Calculations on NbSi₂C₃ (space group #44) with PBE yield a density of states within about 0.2 eV of the Fermi level of 0.415 states/eV per atom.

With PBE, we obtain for Pb2TiNbO6 (space group P4/mmm) (at 2.5 GPa) a density of states within about 0.2 eV of the Fermi level of 0.235 states/eV per atom.

With PBE, we obtain for Ti₃S₂ (space group #155) (remark: doubtful) a density of states within about 0.2 eV of the Fermi level of 0.562 states/eV per atom.

Calculations on Fe₂PtNi (space group #10) (+3% [010] uniaxial strain) with PBE yield a density of states within about 0.2 eV of the Fermi level of 0.962 states/eV per atom, a spin polarisation near the Fermi level of -63.25 %, a largest spin moment on one atom of 2.858 μB, an energy relative to the unstrained cell of 5.878 meV/atom and a uniaxial stress, positive in tension of 4.226 GPa.

Calculations on SnCdTe₂ (space group #187) (P = 6 GPa) with rev-vdW-DF2 yield a density of states within about 0.2 eV of the Fermi level of 0.440 states/eV per atom.

Calculations on Hf₂Zr₂N₃ (space group #160) with TPSS yield a density of states within about 0.2 eV of the Fermi level of 0.638 states/eV per atom.

Calculations on rhombohedral double perovskite Ba₂LaIrO₆ (biaxially strained by -2.4% in the (0001) plane) with revPBE yield a density of states within about 0.2 eV of the Fermi level of 0.367 states/eV per atom, a spin polarisation near the Fermi level of -89.99 % and a largest spin moment on one atom of 1.151 μB.

With r2SCAN, we obtain for AlPb (space group #166) a density of states within about 0.2 eV of the Fermi level of 0.460 states/eV per atom and a mean Fermi velocity of 12.99 10⁵ m/s.

With revPBE, we obtain for Pt₂Pd₂GeSi₃ (space group #6) (biaxially strained by +2% in the (001) plane) a density of states within about 0.2 eV of the Fermi level of 0.232 states/eV per atom.

With PBEsol, we obtain for PdNi (space group #166) (biaxially strained by +2% in the (0001) plane) a density of states within about 0.2 eV of the Fermi level of 1.559 states/eV per atom, a mean Fermi velocity of 2.924 10⁵ m/s, a spin polarisation near the Fermi level of -77.42 %, a largest spin moment on one atom of 0.863 μB, an energy relative to the unstrained cell of 10.97 meV/atom and a mean in-plane stress, positive in tension of 6.883 GPa.

Calculations on SnSi₃ (space group #51) (in the unit cell of GeSi₃) with PBEsol yield a density of states within about 0.2 eV of the Fermi level of 0.125 states/eV per atom.

Calculations on NiBNP (space group #187) with PBE yield a density of states within about 0.2 eV of the Fermi level of 0.528 states/eV per atom.